Computed values

Calculations on manganese(III) phosphate (MnPO₄) [#15] with r²SCAN+U+rVV10 yield a maximum on-site magnetic moment of 3.35 Bohr magnetons, a magnetization of 0.00 T and an energy by which FM order is favored over the best competing order of -5 meV per magnetic atom.
With r2SCAN meta-GGA, we obtain for CuMnTeI [#24] a maximum on-site magnetic moment of 4.33 Bohr magnetons, a magnetization of 0.00 T and an energy by which FM order is favored over the best competing order of -57 meV per magnetic atom.